{"formula": "Mg2MnSc2S6", "sg": "C2/m", "xc": "r²SCAN", "NN Mn–S separation [Å]": 2.50, "NN Sc–S separation [Å]": 2.56, "NN Mg–S separation [Å]": 2.59}
{"formula": "Y2NbPt9", "sg": "P4/mmm", "xc": "r²SCAN", "NN Nb–Pt separation [Å]": 2.76, "shortest Pt–Pt distance [Å]": 2.76, "NN Y–Pt separation [Å]": 2.87}
{"formula": "AgTe2", "sg": "P63/mmc", "xc": "r2SCAN+rVV10", "shortest Te–Te distance [Å]": 2.72, "NN Ag–Te separation [Å]": 2.90}
{"formula": "KVCl4", "sg": "I4_1/amd", "xc": "r2SCAN+U+rVV10", "NN V–Cl separation [Å]": 2.23, "NN K–Cl separation [Å]": 3.13}
{"formula": "ReClF3", "sg": "P-1", "xc": "r2SCAN+rVV10", "NN Re–F separation [Å]": 1.85, "NN Re–Cl separation [Å]": 2.20}
{"formula": "perovskite EuNiO3", "sg": "Pnma", "xc": "r2SCAN+U", "NN Ni–O separation [Å]": 1.94, "NN Eu–O separation [Å]": 2.32}
{"formula": "DyCuGe", "sg": "P63mc", "xc": "r²SCAN", "NN Cu–Ge separation [Å]": 2.46, "NN Dy–Cu separation [Å]": 2.93}
{"formula": "SrCoTaO5", "sg": "C2/c", "xc": "r2SCAN+U", "NN Co–O separation [Å]": 1.85, "NN Ta–O separation [Å]": 1.96, "NN Sr–O separation [Å]": 2.49}
{"formula": "KMgRhF6", "sg": "Imma", "xc": "r²SCAN", "NN Mg–F separation [Å]": 1.90, "NN Rh–F separation [Å]": 1.97, "NN K–F separation [Å]": 2.73}
{"formula": "La3GeP", "sg": "Pmmn", "xc": "r2SCAN+rVV10", "NN La–P separation [Å]": 2.95, "NN La–Ge separation [Å]": 3.03}
{"formula": "TiRh2Cu", "sg": "Pmmn", "xc": "r²SCAN", "NN Ti–Rh separation [Å]": 2.59, "NN Rh–Cu separation [Å]": 2.60}
{"formula": "Sc2InIO8", "sg": "Cmmm", "xc": "r²SCAN", "NN I–O separation [Å]": 1.88, "NN Sc–O separation [Å]": 2.01, "NN In–O separation [Å]": 2.05}
{"formula": "K2CeAcO4", "sg": "P2/m", "xc": "r2SCAN+U", "NN Ce–O separation [Å]": 2.43, "NN Ac–O separation [Å]": 2.52, "NN K–O separation [Å]": 2.85}
{"formula": "CsLaTiS4", "sg": "P2_1/m", "xc": "r2SCAN+rVV10", "NN Ti–S separation [Å]": 2.23, "NN La–S separation [Å]": 2.91, "NN Cs–S separation [Å]": 3.48}
{"formula": "In5Sb", "sg": "P-62m", "xc": "r²SCAN", "shortest In–In distance [Å]": 3.32, "NN In–Sb separation [Å]": 3.33}
{"formula": "SrCe2O4", "sg": "Pnma", "xc": "r2SCAN+U", "NN Ce–O separation [Å]": 2.30, "NN Sr–O separation [Å]": 2.68}
{"formula": "C26H16N8O4", "sg": "P-1", "xc": "r2SCAN+rVV10", "NN H–O separation [Å]": 0.99, "NN H–N separation [Å]": 1.00, "NN C–H separation [Å]": 1.08, "NN C–N separation [Å]": 1.29, "NN C–O separation [Å]": 1.35, "shortest C–C distance [Å]": 1.38}
{"formula": "SmIr4B4", "sg": "P4_2/n", "xc": "r²SCAN", "shortest B–B distance [Å]": 1.85, "NN Ir–B separation [Å]": 2.09, "NN Sm–B separation [Å]": 2.89}
{"formula": "VRhAs", "sg": "P-62m", "xc": "r²SCAN", "NN Rh–As separation [Å]": 2.40, "NN V–As separation [Å]": 2.61}
{"formula": "Sr6NiAg", "sg": "P-31c", "xc": "r²SCAN", "NN Sr–Ni separation [Å]": 2.97, "NN Sr–Ag separation [Å]": 3.19}
{"formula": "TaNiPtZn", "sg": "F-43m", "xc": "r²SCAN", "NN Ni–Zn separation [Å]": 2.65, "NN Ta–Ni separation [Å]": 2.65, "NN Ta–Pt separation [Å]": 2.65}
{"formula": "CdNiCl5", "sg": "C2/c", "xc": "r2SCAN+U", "NN Ni–Cl separation [Å]": 2.22, "NN Cd–Cl separation [Å]": 2.53}
{"formula": "Ce2PbAt2", "sg": "P-3m1", "xc": "r2SCAN+rVV10", "NN Ce–Pb separation [Å]": 3.21, "NN Ce–At separation [Å]": 3.37}
{"formula": "TaNb2Mn3", "sg": "P4/mmm", "xc": "r²SCAN", "NN Nb–Mn separation [Å]": 2.64, "NN Ta–Mn separation [Å]": 2.64}
{"formula": "Sr2CaBr6", "sg": "P42/mnm", "xc": "r2SCAN+rVV10", "NN Ca–Br separation [Å]": 2.89, "NN Sr–Br separation [Å]": 3.02}
{"formula": "TlBi(CO3)2", "sg": "C2/c", "xc": "r²SCAN", "NN C–O separation [Å]": 1.25, "NN Bi–O separation [Å]": 2.39, "NN Tl–O separation [Å]": 2.84}
{"formula": "YRhPdGe2", "sg": "I-4m2", "xc": "r²SCAN", "shortest Ge–Ge distance [Å]": 2.45, "NN Pd–Ge separation [Å]": 2.48, "NN Rh–Ge separation [Å]": 2.48, "NN Y–Ge separation [Å]": 3.17}
{"formula": "YZrPSe", "sg": "R3m", "xc": "r²SCAN", "NN Zr–P separation [Å]": 2.59, "NN Y–P separation [Å]": 2.73, "NN Zr–Se separation [Å]": 2.85}
{"formula": "Hf2Cu2GeSiAs2", "sg": "P-4m2", "xc": "r²SCAN", "NN Cu–As separation [Å]": 2.51, "NN Ge–Si separation [Å]": 2.58, "NN Hf–As separation [Å]": 2.76}
{"formula": "Hf2Pd2In", "sg": "P4/mbm", "xc": "r²SCAN", "NN Hf–Pd separation [Å]": 2.74, "NN Pd–In separation [Å]": 2.94}
{"formula": "Ni2Rh3Pt8", "sg": "P-1", "xc": "r²SCAN", "NN Ni–Pt separation [Å]": 2.65, "NN Rh–Pt separation [Å]": 2.66, "shortest Pt–Pt distance [Å]": 2.69}
{"formula": "Sc2ZnIn", "sg": "P4/mmm", "xc": "r²SCAN", "NN Sc–In separation [Å]": 2.99, "NN Sc–Zn separation [Å]": 2.99}